Relaxed structures from a DFT study of Si on W's site paired with one W vacancy in WSi2 (I4/mmm)

They can include metastable forms and reference structures, such as a clean host or a free molecule. Learned potentials proposed many of the starting structures, and made any amorphous part.

A periodic cell (Si201W98), relaxed in r2SCAN:
299
Lattice="0 0 15.6073 0 -16.057 0 16.057 0 0" pbc="T T T"
W 6.418 -16.052 0.004
W 3.228 -12.896 0.002
W 6.426 -12.84 0.005
W 9.669 -12.845 0.003
W 6.427 -9.616 0.005
W 9.62 -9.635 0.004
W 12.838 -9.63 0.001
W 16.005 -9.617 0.002
W 0.004 -6.418 0.005
W 3.229 -6.418 0.005
W 6.449 -6.395 0.003
W 9.643 -6.421 0.005
W 12.849 -6.426 0.004
W -0.001 -3.176 0.003
W 3.209 -3.224 0.005
W 6.424 -3.202 0.005
W 9.63 -3.215 0.003
W 12.841 -3.216 -0.001
W 3.215 -0.006 0.001
W 9.629 -0.003 -0.001
W 12.804 -0.04 0.003
Si 0.771 -12.071 0.6
Si 4.85 -7.995 1.212
Si 1.633 -14.478 1.319
Si 11.229 -14.463 1.299
Si 4.808 -14.428 1.31
Si 8.024 -14.448 1.291
Si 8.025 -11.24 1.296
Si 11.252 -11.238 1.294
Si 14.423 -11.212 1.319
Si 4.771 -11.127 1.26
Si 1.718 -8.073 1.26
Si 8.042 -8.006 1.301
Si 11.243 -8.021 1.294
Si 14.473 -8.036 1.31
Si 1.604 -4.82 1.296
Si 4.838 -4.802 1.301
Si 8.039 -4.805 1.294
Si 11.243 -4.822 1.292
Si 14.453 -4.821 1.292
Si 1.607 -1.592 1.294
Si 4.823 -1.602 1.294
Si 8.023 -1.602 1.292
Si 11.212 -1.632 1.298
Si 14.438 -1.616 1.299
Si 14.334 -14.567 1.357
W 2.246 -10.597 1.738
Si 9.624 -16.054 2.618
Si 3.22 -16.047 2.618
Si 6.42 -16.044 2.621
Si 16.049 -15.999 2.617
Si 12.902 -12.852 2.617
Si 6.392 -12.822 2.604
Si 9.636 -12.842 2.621
Si 6.459 -9.612 2.625
Si 9.642 -9.629 2.621
Si 12.854 -9.625 2.618
Si 0.022 -6.452 2.604
Si 3.232 -6.386 2.625
Si 6.449 -6.395 2.614
Si 9.647 -6.416 2.622
Si 12.858 -6.424 2.621
Si 0.003 -3.209 2.621
Si 3.216 -3.202 2.621
Si 6.429 -3.197 2.622
Si 9.636 -3.208 2.619
Si 12.848 -3.22 2.618
Si 12.807 -0.038 2.634
Si 3.164 -12.837 2.658
Si 0.007 -9.68 2.658
Si 0.581 -12.263 2.913
Si 3.577 -9.268 2.872
W 1.603 -14.452 3.925
W 14.407 -14.495 3.924
W 4.823 -14.437 3.906
W 8.027 -14.44 3.902
W 11.229 -14.447 3.899
W 4.818 -11.204 3.932
W 8.013 -11.233 3.909
W 11.259 -11.241 3.903
W 14.449 -11.242 3.924
W 1.64 -8.027 3.932
W 8.057 -8.016 3.916
W 11.252 -8.028 3.907
W 14.464 -8.022 3.906
W 1.611 -4.832 3.909
W 4.829 -4.787 3.916
W 8.044 -4.8 3.91
W 11.246 -4.815 3.906
W 14.461 -4.817 3.902
W 1.603 -1.586 3.903
W 4.817 -1.593 3.908
W 8.03 -1.598 3.906
W 11.234 -1.611 3.907
W 14.455 -1.616 3.899
W 4.956 -7.889 3.996
Si 3.214 -16.039 5.201
Si 6.421 -16.045 5.193
Si 9.631 -16.049 5.189
Si 12.856 -16.045 5.189
Si 12.836 -12.859 5.202
Si 16.008 -12.893 5.178
Si 3.187 -12.799 5.193
Si 6.415 -12.839 5.199
Si 9.632 -12.842 5.192
Si 0.046 -9.657 5.193
Si 3.119 -9.725 5.225
Si 6.448 -9.607 5.228
Si 9.645 -9.629 5.195
Si 12.862 -9.63 5.201
Si 0.005 -6.43 5.199
Si 3.238 -6.396 5.228
Si 6.492 -6.352 5.242
Si 9.649 -6.416 5.199
Si 12.857 -6.423 5.193
Si 0.002 -3.212 5.192
Si 3.215 -3.2 5.195
Si 6.429 -3.195 5.199
Si 9.637 -3.207 5.197
Si 12.853 -3.213 5.189
Si 16.043 -0.009 5.202
Si 1.612 -14.453 6.515
Si 11.234 -14.453 6.512
Si 14.445 -14.456 6.515
Si 4.804 -14.429 6.511
Si 8.025 -14.446 6.514
Si 1.599 -11.245 6.515
Si 4.839 -11.225 6.53
Si 8.033 -11.234 6.522
Si 11.243 -11.237 6.515
Si 14.448 -11.232 6.515
Si 1.619 -8.006 6.53
Si 4.823 -8.021 6.54
Si 8.043 -8.018 6.53
Si 11.247 -8.025 6.518
Si 14.472 -8.04 6.511
Si 1.61 -4.812 6.522
Si 4.826 -4.802 6.53
Si 8.048 -4.796 6.53
Si 11.247 -4.816 6.517
Si 14.455 -4.819 6.514
Si 1.608 -1.601 6.515
Si 4.819 -1.597 6.518
Si 8.029 -1.597 6.517
Si 11.237 -1.607 6.511
Si 14.448 -1.611 6.512
W 9.629 -16.055 7.802
W 6.42 -16.05 7.805
W 3.213 -12.838 7.807
W 6.426 -12.842 7.813
W 9.632 -12.841 7.804
W 12.838 -12.846 7.807
W 16.055 -12.846 7.787
W 0.006 -9.631 7.807
W 3.221 -9.623 7.812
W 6.434 -9.627 7.826
W 9.637 -9.632 7.809
W 12.845 -9.629 7.809
W 0.002 -6.418 7.813
W 3.218 -6.411 7.826
W 6.437 -6.407 7.827
W 9.642 -6.418 7.812
W 12.852 -6.424 7.805
W 0.003 -3.212 7.804
W 3.212 -3.207 7.809
W 6.426 -3.202 7.812
W 9.635 -3.209 7.807
W 12.846 -3.215 7.802
W -0.001 -0.007 7.807
W 3.215 0 7.809
W 12.834 -0.011 7.799
Si 1.608 -14.456 9.091
Si 11.23 -14.453 9.085
Si 14.44 -14.461 9.075
Si 4.818 -14.449 9.096
Si 8.025 -14.45 9.094
Si 1.605 -11.239 9.097
Si 4.824 -11.238 9.104
Si 8.031 -11.238 9.1
Si 11.236 -11.237 9.092
Si 14.445 -11.236 9.091
Si 1.606 -8.02 9.104
Si 4.825 -8.02 9.111
Si 8.035 -8.022 9.104
Si 11.243 -8.026 9.097
Si 14.453 -8.027 9.096
Si 1.607 -4.814 9.1
Si 4.823 -4.809 9.104
Si 8.03 -4.814 9.103
Si 11.243 -4.821 9.094
Si 14.452 -4.819 9.094
Si 1.607 -1.609 9.092
Si 4.819 -1.602 9.097
Si 8.024 -1.601 9.094
Si 11.231 -1.613 9.085
Si 14.448 -1.614 9.085
Si 6.415 -16.05 10.419
Si 3.217 -12.855 10.418
Si 6.423 -12.847 10.422
Si 9.626 -12.845 10.412
Si 12.83 -12.847 10.397
Si 16.052 -12.85 10.382
Si 3.211 -9.633 10.409
Si 6.428 -9.632 10.428
Si 9.633 -9.63 10.419
Si 12.842 -9.63 10.412
Si 16.047 -9.627 10.418
Si 3.213 -6.417 10.428
Si 6.424 -6.42 10.43
Si 9.636 -6.424 10.421
Si 12.851 -6.429 10.419
Si 16.054 -6.421 10.422
Si -0.001 -3.219 10.412
Si 3.214 -3.211 10.419
Si 6.421 -3.208 10.421
Si 9.619 -3.225 10.41
Si 12.841 -3.226 10.408
Si 3.214 -0.002 10.412
Si 9.618 -0.004 10.408
Si 12.829 -0.015 10.38
Si 16.054 -0.014 10.397
W 1.603 -14.465 11.698
W 4.817 -14.453 11.704
W 11.223 -14.462 11.695
W 14.415 -14.486 11.656
W 8.024 -14.448 11.71
W 1.6 -11.244 11.664
W 4.818 -11.23 11.716
W 8.03 -11.241 11.71
W 11.235 -11.244 11.706
W 14.436 -11.242 11.698
W 1.614 -8.026 11.716
W 4.811 -8.034 11.739
W 8.03 -8.026 11.712
W 11.238 -8.031 11.709
W 14.449 -8.027 11.704
W 1.603 -4.815 11.71
W 4.819 -4.814 11.712
W 8.027 -4.817 11.71
W 11.238 -4.822 11.707
W 14.453 -4.82 11.71
W 1.601 -1.61 11.706
W 4.813 -1.606 11.709
W 8.022 -1.606 11.707
W 11.213 -1.632 11.687
W 14.439 -1.622 11.695
Si 0.004 -12.84 12.882
Si 3.192 -9.652 12.947
Si 12.738 -0.107 12.916
Si 3.215 -16.055 12.989
Si 3.151 -12.8 13.023
Si 6.407 -12.837 13.001
Si 9.629 -12.847 12.992
Si 12.823 -12.84 12.96
Si 0.044 -9.693 13.023
Si 6.433 -9.632 13.005
Si 9.632 -9.632 12.999
Si 12.846 -9.63 12.989
Si 0.007 -6.438 13.001
Si 3.212 -6.411 13.005
Si 6.414 -6.43 13.01
Si 9.636 -6.421 12.999
Si 12.845 -6.424 12.998
Si 3.213 -3.212 12.999
Si 6.424 -3.209 12.999
Si 9.623 -3.221 12.994
Si 12.836 -3.232 12.991
Si 16.054 -3.216 12.992
Si 0.004 -0.021 12.96
Si 6.42 0.001 12.998
Si 9.612 -0.008 12.991
Si 14.162 -14.738 14.103
Si 1.681 -14.474 14.301
Si 11.207 -14.47 14.306
Si 4.823 -14.445 14.309
Si 8.018 -14.448 14.325
Si 4.839 -11.227 14.332
Si 8.034 -11.245 14.32
Si 11.239 -11.229 14.316
Si 14.427 -11.163 14.301
Si 1.617 -8.005 14.332
Si 8.038 -8.013 14.32
Si 11.24 -8.023 14.323
Si 14.456 -8.021 14.309
Si 1.599 -4.811 14.32
Si 4.832 -4.806 14.32
Si 8.032 -4.812 14.321
Si 11.24 -4.826 14.323
Si 14.454 -4.827 14.325
Si 1.616 -1.605 14.316
Si 4.821 -1.605 14.323
Si 8.018 -1.604 14.323
Si 11.203 -1.641 14.317
Si 14.431 -1.637 14.307
Si 4.811 -8.033 14.356
Si 2.172 -10.672 14.817
Si 15.52 -13.383 15.155
W 16.024 -15.989 15.584
W 12.912 -12.878 15.584

A periodic cell (Si201W98), relaxed in r2SCAN:
299
Lattice="0 0 15.6073 0 -16.057 0 16.057 0 0" pbc="T T T"
W 9.637 -16.051 0
W 0.015 -15.989 0
Si 0.194 -13.138 -0.001
W 3.203 -12.851 0
W 6.417 -12.85 0
W 9.656 -12.837 0
W 12.845 -12.832 0
W 6.407 -9.632 0
W 9.609 -9.627 0
W 12.839 -9.605 0
W 16.05 -9.591 0
W 3.213 -6.428 0
W 6.43 -6.413 0
W 9.636 -6.418 0
W 12.842 -6.409 0
W 16.05 -6.41 0
W 0.007 -3.171 0
W 3.217 -3.226 0
W 6.426 -3.208 0
W 9.636 -3.207 0
W 12.849 -3.201 0
W 3.235 -0.001 0
W 6.427 -0.001 0
W 12.843 0.002 0
Si 1.763 -11.048 1.246
Si 1.713 -14.532 1.342
Si 4.845 -14.454 1.299
Si 11.232 -14.453 1.294
Si 14.385 -14.467 1.292
Si 8.031 -14.446 1.287
Si 4.785 -11.191 1.258
Si 8.023 -11.24 1.292
Si 11.234 -11.215 1.293
Si 14.449 -11.214 1.257
Si 4.785 -8.055 1.254
Si 1.653 -8.049 1.259
Si 8.024 -8.01 1.292
Si 11.234 -8.012 1.289
Si 14.441 -8 1.298
Si 1.601 -4.818 1.293
Si 4.834 -4.82 1.293
Si 8.03 -4.816 1.287
Si 11.238 -4.811 1.288
Si 14.45 -4.81 1.287
Si 1.624 -1.611 1.294
Si 4.84 -1.618 1.292
Si 8.034 -1.606 1.288
Si 11.233 -1.608 1.289
Si 14.444 -1.601 1.289
Si 9.634 -16.053 2.614
Si 12.841 -16.054 2.617
Si 0.028 -12.825 2.605
Si 3.228 -12.843 2.613
Si 6.413 -12.824 2.607
Si 9.636 -12.838 2.615
Si 12.835 -12.828 2.608
Si 3.221 -9.617 2.61
Si 6.431 -9.625 2.612
Si 9.63 -9.623 2.615
Si 12.853 -9.628 2.608
Si 16.045 -9.614 2.605
Si 0.015 -6.429 2.607
Si 3.216 -6.41 2.613
Si 6.41 -6.434 2.606
Si 9.634 -6.415 2.614
Si 12.843 -6.411 2.615
Si 0.001 -3.205 2.615
Si 3.219 -3.214 2.616
Si 6.432 -3.212 2.615
Si 9.636 -3.208 2.614
Si 12.846 -3.206 2.613
Si 0.002 -0.002 2.615
Si 3.242 -0.018 2.629
Si 6.434 0.001 2.616
W 1.615 -14.45 3.894
W 4.826 -14.448 3.906
W 8.031 -14.443 3.899
W 11.242 -14.445 3.903
W 14.457 -14.437 3.881
W 1.604 -11.235 3.879
W 4.816 -11.229 3.894
W 8.03 -11.236 3.903
W 11.24 -11.229 3.903
W 14.458 -11.237 3.879
W 1.614 -8.022 3.897
W 4.817 -8.025 3.895
W 8.03 -8.022 3.905
W 11.241 -8.022 3.902
W 14.45 -8.015 3.907
W 1.606 -4.809 3.903
W 4.821 -4.812 3.905
W 8.03 -4.814 3.902
W 11.242 -4.809 3.902
W 14.456 -4.808 3.899
W 1.612 -1.6 3.901
W 4.825 -1.605 3.905
W 8.033 -1.601 3.902
W 11.244 -1.598 3.902
W 14.456 -1.595 3.9
Si 0.003 -16.054 5.193
Si 3.219 -16.054 5.199
Si 6.43 -16.052 5.193
Si 9.636 -16.049 5.191
Si 12.849 -16.047 5.193
Si 0.004 -12.84 5.186
Si 3.219 -12.842 5.194
Si 6.429 -12.84 5.191
Si 9.636 -12.838 5.192
Si 12.844 -12.838 5.189
Si -0.001 -9.623 5.189
Si 3.213 -9.627 5.187
Si 6.429 -9.627 5.193
Si 9.636 -9.626 5.193
Si 12.848 -9.626 5.19
Si 0.001 -6.414 5.191
Si 3.214 -6.413 5.193
Si 6.426 -6.418 5.192
Si 9.638 -6.418 5.192
Si 12.847 -6.414 5.192
Si 0.002 -3.206 5.192
Si 3.216 -3.209 5.193
Si 6.429 -3.209 5.194
Si 9.636 -3.208 5.192
Si 12.849 -3.206 5.191
Si 1.611 -14.447 6.515
Si 4.824 -14.446 6.516
Si 8.033 -14.445 6.514
Si 11.243 -14.444 6.515
Si 14.452 -14.445 6.51
Si 1.608 -11.233 6.508
Si 4.822 -11.233 6.513
Si 8.031 -11.233 6.515
Si 11.242 -11.231 6.515
Si 14.453 -11.232 6.509
Si 1.608 -8.02 6.513
Si 4.821 -8.021 6.512
Si 8.031 -8.021 6.515
Si 11.243 -8.021 6.515
Si 14.453 -8.02 6.516
Si 1.608 -4.811 6.515
Si 4.822 -4.812 6.516
Si 8.033 -4.813 6.514
Si 11.243 -4.81 6.514
Si 14.453 -4.81 6.514
Si 1.61 -1.601 6.516
Si 4.824 -1.603 6.516
Si 8.034 -1.601 6.515
Si 11.243 -1.599 6.514
Si 14.453 -1.599 6.515
W 3.217 -16.053 7.803
W 6.428 -16.051 7.803
W 0.003 -16.049 7.803
W 9.638 -16.05 7.803
W 12.85 -16.049 7.803
W 0.001 -12.841 7.803
W 3.214 -12.839 7.803
W 6.426 -12.839 7.803
W 9.639 -12.838 7.803
W 12.852 -12.837 7.803
W 0.003 -9.63 7.803
W 3.213 -9.629 7.803
W 6.424 -9.629 7.803
W 9.636 -9.629 7.803
W 12.85 -9.628 7.803
W 0.002 -6.416 7.803
W 3.213 -6.417 7.803
W 6.427 -6.416 7.803
W 9.638 -6.417 7.803
W 12.849 -6.415 7.803
W 0.003 -3.203 7.803
W 3.214 -3.207 7.803
W 6.428 -3.207 7.803
W 9.638 -3.205 7.803
W 12.85 -3.203 7.803
Si 1.611 -14.447 9.092
Si 4.823 -14.446 9.09
Si 8.033 -14.445 9.092
Si 11.243 -14.444 9.091
Si 14.452 -14.445 9.096
Si 1.608 -11.233 9.099
Si 4.822 -11.233 9.093
Si 8.031 -11.233 9.092
Si 11.242 -11.231 9.092
Si 14.453 -11.232 9.097
Si 1.608 -8.02 9.093
Si 4.821 -8.021 9.094
Si 8.031 -8.021 9.092
Si 11.243 -8.021 9.092
Si 14.453 -8.02 9.091
Si 1.608 -4.811 9.091
Si 4.822 -4.812 9.091
Si 8.033 -4.813 9.093
Si 11.243 -4.81 9.092
Si 14.453 -4.81 9.093
Si 1.61 -1.601 9.091
Si 4.824 -1.603 9.091
Si 8.034 -1.601 9.092
Si 11.243 -1.599 9.093
Si 14.453 -1.599 9.092
Si 0.003 -16.054 10.413
Si 3.219 -16.054 10.407
Si 6.43 -16.052 10.414
Si 9.636 -16.049 10.415
Si 12.849 -16.048 10.414
Si 0.005 -12.84 10.42
Si 3.219 -12.842 10.412
Si 6.429 -12.84 10.415
Si 9.636 -12.838 10.415
Si 12.844 -12.838 10.417
Si -0.001 -9.623 10.417
Si 3.212 -9.627 10.42
Si 6.429 -9.627 10.414
Si 9.636 -9.626 10.414
Si 12.848 -9.626 10.417
Si 0.001 -6.414 10.416
Si 3.214 -6.413 10.414
Si 6.426 -6.418 10.415
Si 9.637 -6.418 10.415
Si 12.847 -6.414 10.415
Si 0.002 -3.206 10.414
Si 3.216 -3.209 10.413
Si 6.429 -3.209 10.413
Si 9.636 -3.208 10.415
Si 12.849 -3.206 10.416
W 1.615 -14.451 11.713
W 4.826 -14.448 11.7
W 8.031 -14.443 11.707
W 11.242 -14.445 11.704
W 14.457 -14.437 11.725
W 1.604 -11.235 11.727
W 4.816 -11.229 11.712
W 8.03 -11.236 11.703
W 11.24 -11.229 11.704
W 14.459 -11.237 11.728
W 1.614 -8.022 11.71
W 4.817 -8.025 11.712
W 8.03 -8.022 11.702
W 11.241 -8.022 11.705
W 14.45 -8.015 11.7
W 1.606 -4.809 11.703
W 4.821 -4.812 11.701
W 8.03 -4.814 11.705
W 11.242 -4.809 11.705
W 14.456 -4.808 11.707
W 1.612 -1.6 11.705
W 4.825 -1.605 11.701
W 8.033 -1.601 11.705
W 11.244 -1.598 11.704
W 14.456 -1.595 11.707
Si 9.634 -16.054 12.993
Si 12.841 -16.054 12.99
Si 0.028 -12.825 13.001
Si 3.227 -12.843 12.994
Si 6.413 -12.824 13
Si 9.636 -12.838 12.992
Si 12.834 -12.828 12.999
Si 3.221 -9.617 12.997
Si 6.431 -9.625 12.995
Si 9.63 -9.623 12.992
Si 12.853 -9.628 12.999
Si 16.045 -9.614 13.002
Si 0.016 -6.429 13
Si 3.216 -6.41 12.994
Si 6.41 -6.434 13.001
Si 9.634 -6.415 12.993
Si 12.843 -6.411 12.992
Si 0.001 -3.205 12.992
Si 3.219 -3.214 12.991
Si 6.432 -3.212 12.991
Si 9.636 -3.208 12.993
Si 12.846 -3.206 12.994
Si 0.002 -0.003 12.991
Si 3.242 -0.018 12.978
Si 6.434 0.001 12.991
Si 1.714 -14.533 14.265
Si 4.845 -14.454 14.308
Si 11.232 -14.453 14.313
Si 14.385 -14.467 14.314
Si 8.031 -14.446 14.32
Si 4.784 -11.19 14.349
Si 8.023 -11.24 14.314
Si 11.234 -11.215 14.314
Si 14.449 -11.214 14.35
Si 1.653 -8.049 14.348
Si 8.024 -8.01 14.314
Si 11.234 -8.012 14.318
Si 14.441 -8 14.309
Si 1.601 -4.818 14.314
Si 4.834 -4.82 14.313
Si 8.03 -4.816 14.319
Si 11.238 -4.811 14.319
Si 14.45 -4.81 14.32
Si 1.624 -1.611 14.313
Si 4.84 -1.618 14.315
Si 8.034 -1.606 14.319
Si 11.233 -1.608 14.318
Si 14.444 -1.601 14.317
Si 1.761 -11.05 14.359
Si 4.785 -8.055 14.353

A periodic cell (Si201W98), relaxed in r2SCAN:
299
Lattice="0 0 15.6073 0 -16.057 0 16.057 0 0" pbc="T T T"
W 12.91 -12.836 0.002
W 3.208 -9.689 0.003
W 12.846 -9.618 0.001
W 16.043 -9.566 0.002
W 3.213 -6.452 0
W 0.002 -6.405 0
W 0.006 -3.199 0.003
W 3.226 -3.227 0.002
W 12.845 -3.215 -0.001
W 3.294 -0.08 0.014
Si 15.679 -13.016 0.329
Si 2.961 -12.445 0.307
Si 1.502 -14.808 1.237
Si 4.838 -14.48 1.254
Si 8.044 -14.471 1.286
Si 11.251 -14.453 1.29
Si 4.902 -11.223 1.3
Si 8.041 -11.243 1.285
Si 11.252 -11.24 1.283
Si 14.425 -11.134 1.318
Si 1.607 -8.004 1.299
Si 4.822 -8.036 1.285
Si 8.034 -8.028 1.282
Si 11.233 -8.015 1.285
Si 14.434 -7.993 1.295
Si 1.622 -4.806 1.29
Si 4.823 -4.816 1.283
Si 8.03 -4.819 1.284
Si 11.243 -4.809 1.282
Si 14.446 -4.805 1.29
Si 1.578 -1.57 1.254
Si 4.838 -1.624 1.294
Si 8.036 -1.612 1.282
Si 11.245 -1.626 1.287
Si 14.479 -1.594 1.251
Si 14.371 -14.618 1.372
Si 1.461 -11.07 1.398
Si 6.436 -12.863 2.598
Si 12.853 -12.861 2.614
Si 9.639 -12.847 2.612
Si 3.198 -9.623 2.619
Si 6.435 -9.628 2.616
Si 9.636 -9.632 2.608
Si 12.826 -9.61 2.625
Si 16.027 -9.559 2.644
Si 0 -6.402 2.617
Si 3.221 -6.416 2.614
Si 6.426 -6.424 2.608
Si 9.633 -6.419 2.61
Si 12.837 -6.409 2.613
Si 0.007 -3.216 2.609
Si 3.21 -3.197 2.604
Si 6.431 -3.218 2.61
Si 9.634 -3.216 2.61
Si 12.86 -3.2 2.605
Si 3.249 -0.011 2.597
Si 6.425 -0.004 2.604
Si 9.639 -0.008 2.611
Si 12.806 -0.032 2.635
Si 16.037 -0.025 2.625
Si 3.184 -12.838 2.667
Si 16.039 -12.835 2.703
W 1.605 -14.453 3.848
W 8.034 -14.454 3.899
W 14.428 -14.473 3.928
W 4.817 -14.445 3.887
W 11.239 -14.449 3.904
W 1.578 -11.199 3.94
W 4.816 -11.244 3.889
W 8.031 -11.241 3.898
W 11.243 -11.238 3.899
W 14.441 -11.22 3.911
W 1.607 -8.009 3.909
W 4.821 -8.033 3.9
W 8.03 -8.03 3.9
W 11.236 -8.023 3.903
W 14.439 -8.009 3.913
W 1.612 -4.814 3.904
W 4.822 -4.821 3.9
W 8.031 -4.822 3.901
W 11.239 -4.814 3.902
W 14.449 -4.814 3.906
W 1.603 -1.607 3.899
W 4.835 -1.619 3.911
W 8.035 -1.609 3.9
W 11.236 -1.615 3.909
W 14.45 -1.61 3.898
Si 3.199 -12.839 5.198
Si 6.43 -12.845 5.187
Si 9.634 -12.846 5.191
Si 12.835 -12.838 5.2
Si 16.048 -12.846 5.213
Si 3.215 -9.621 5.199
Si 6.426 -9.635 5.192
Si 9.634 -9.634 5.191
Si 12.838 -9.623 5.2
Si 16.048 -9.611 5.212
Si -0.001 -6.409 5.197
Si 3.218 -6.415 5.194
Si 6.424 -6.423 5.19
Si 9.633 -6.419 5.193
Si 12.839 -6.412 5.197
Si 0.004 -3.216 5.193
Si 3.22 -3.213 5.19
Si 6.427 -3.214 5.193
Si 9.63 -3.215 5.194
Si 12.843 -3.215 5.196
Si 0.001 -0.008 5.191
Si 3.222 -0.004 5.181
Si 6.43 -0.003 5.187
Si 9.633 -0.005 5.193
Si 12.834 -0.008 5.206
Si 1.611 -14.457 6.499
Si 4.821 -14.453 6.504
Si 8.031 -14.453 6.512
Si 11.237 -14.452 6.516
Si 14.444 -14.456 6.519
Si 1.603 -11.229 6.518
Si 4.819 -11.238 6.51
Si 8.029 -11.24 6.512
Si 11.237 -11.236 6.515
Si 14.445 -11.231 6.517
Si 1.609 -8.017 6.519
Si 4.822 -8.026 6.514
Si 8.029 -8.028 6.514
Si 11.235 -8.023 6.516
Si 14.445 -8.015 6.52
Si 1.611 -4.813 6.515
Si 4.822 -4.816 6.514
Si 8.028 -4.819 6.515
Si 11.236 -4.815 6.516
Si 14.45 -4.812 6.516
Si 1.613 -1.61 6.509
Si 4.822 -1.607 6.512
Si 8.03 -1.608 6.513
Si 11.236 -1.611 6.516
Si 14.45 -1.611 6.512
W 3.219 -12.846 7.788
W 6.424 -12.845 7.798
W 9.635 -12.844 7.801
W 12.841 -12.842 7.803
W 16.052 -12.843 7.79
W 3.215 -9.626 7.8
W 6.425 -9.636 7.802
W 9.634 -9.634 7.803
W 12.842 -9.629 7.804
W 16.051 -9.623 7.803
W 0.001 -6.417 7.804
W 3.216 -6.421 7.804
W 6.425 -6.425 7.804
W 9.633 -6.423 7.805
W 12.842 -6.418 7.805
W 0.004 -3.211 7.802
W 3.217 -3.214 7.8
W 6.427 -3.214 7.803
W 9.633 -3.214 7.804
W 12.844 -3.213 7.803
W 0.001 -0.006 7.789
W 3.217 -0.002 7.786
W 6.429 0.001 7.797
W 9.636 0 7.802
W 12.84 -0.003 7.801
Si 1.613 -14.462 9.078
Si 4.817 -14.455 9.089
Si 8.03 -14.454 9.091
Si 11.242 -14.452 9.093
Si 14.452 -14.457 9.085
Si 1.608 -11.237 9.08
Si 4.817 -11.241 9.092
Si 8.03 -11.241 9.093
Si 11.24 -11.239 9.095
Si 14.449 -11.234 9.09
Si 1.61 -8.022 9.092
Si 4.821 -8.028 9.095
Si 8.028 -8.03 9.096
Si 11.237 -8.024 9.095
Si 14.448 -8.019 9.093
Si 1.612 -4.812 9.094
Si 4.821 -4.815 9.096
Si 8.027 -4.817 9.097
Si 11.239 -4.813 9.097
Si 14.453 -4.812 9.095
Si 1.613 -1.605 9.092
Si 4.82 -1.605 9.091
Si 8.029 -1.607 9.093
Si 11.239 -1.61 9.093
Si 14.454 -1.606 9.092
Si 6.428 -12.854 10.412
Si 0.007 -12.847 10.369
Si 3.204 -12.846 10.396
Si 9.639 -12.849 10.414
Si 12.847 -12.848 10.412
Si 0.003 -9.619 10.402
Si 3.214 -9.63 10.409
Si 6.422 -9.641 10.416
Si 9.638 -9.638 10.417
Si 12.843 -9.626 10.412
Si 0.005 -6.414 10.414
Si 3.217 -6.419 10.415
Si 6.42 -6.424 10.419
Si 9.635 -6.421 10.417
Si 12.847 -6.415 10.415
Si 0.009 -3.211 10.413
Si 3.216 -3.206 10.416
Si 6.418 -3.204 10.418
Si 9.634 -3.21 10.416
Si 12.857 -3.204 10.418
Si 0.004 -0.005 10.41
Si 3.218 -0.005 10.417
Si 6.425 -0.003 10.413
Si 9.638 -0.003 10.413
Si 12.842 -0.007 10.405
W 1.604 -14.452 11.633
W 4.83 -14.453 11.694
W 8.041 -14.457 11.7
W 11.245 -14.45 11.702
W 14.438 -14.467 11.681
W 4.809 -11.257 11.719
W 1.6 -11.201 11.655
W 8.034 -11.244 11.701
W 11.251 -11.241 11.708
W 14.461 -11.235 11.713
W 1.609 -8.018 11.703
W 4.818 -8.038 11.707
W 8.028 -8.035 11.706
W 11.241 -8.027 11.705
W 14.448 -8.021 11.698
W 1.613 -4.816 11.703
W 4.818 -4.821 11.707
W 8.03 -4.821 11.704
W 11.244 -4.813 11.705
W 14.456 -4.814 11.703
W 1.607 -1.608 11.7
W 4.827 -1.612 11.694
W 8.036 -1.605 11.704
W 11.245 -1.608 11.7
W 14.461 -1.601 11.702
Si 16.046 -12.862 12.845
Si 3.172 -12.906 12.945
Si 0.094 -15.994 13.019
Si 6.405 -16.049 12.998
Si 6.437 -12.867 12.99
Si 9.645 -12.852 12.992
Si 12.881 -12.876 13.004
Si 3.186 -9.665 13.003
Si 0.01 -9.606 12.983
Si 6.417 -9.65 12.995
Si 9.639 -9.636 12.994
Si 12.848 -9.628 12.992
Si 0.006 -6.41 12.991
Si 3.218 -6.422 12.992
Si 6.422 -6.427 12.995
Si 9.634 -6.419 12.992
Si 12.843 -6.409 12.991
Si 0.012 -3.201 12.996
Si 3.199 -3.179 13.002
Si 6.425 -3.212 12.992
Si 9.637 -3.213 12.992
Si 12.874 -3.187 13.002
Si 9.645 -0.005 12.991
Si 12.857 -0.003 12.986
Si 3.126 -15.964 13.058
Si 14.594 -14.6 14.335
Si 8.04 -14.475 14.309
Si 11.27 -14.454 14.31
Si 4.771 -14.448 14.344
Si 1.442 -11.275 14.311
Si 4.839 -11.277 14.316
Si 8.042 -11.241 14.309
Si 11.258 -11.241 14.32
Si 14.449 -11.179 14.318
Si 1.612 -8.02 14.309
Si 4.82 -8.044 14.319
Si 8.035 -8.027 14.316
Si 11.235 -8.018 14.315
Si 14.435 -7.998 14.305
Si 1.621 -4.805 14.313
Si 4.82 -4.816 14.317
Si 8.029 -4.818 14.315
Si 11.243 -4.811 14.315
Si 14.449 -4.8 14.312
Si 4.827 -1.615 14.296
Si 8.038 -1.614 14.314
Si 11.25 -1.624 14.308
Si 14.54 -1.537 14.338
Si 1.572 -1.542 14.351
W 1.433 -13.846 14.604
W 6.447 -12.865 15.598
W 9.65 -12.852 15.604
W 6.427 -9.645 15.604
W 9.639 -9.635 15.604
W 6.424 -6.432 15.605
W 9.635 -6.422 15.605
W 12.844 -6.418 15.605
W 6.433 -3.223 15.603
W 9.637 -3.213 15.604
W 6.455 -0.022 15.605
W 9.673 -0.003 15.604
W 12.863 -0.01 15.604
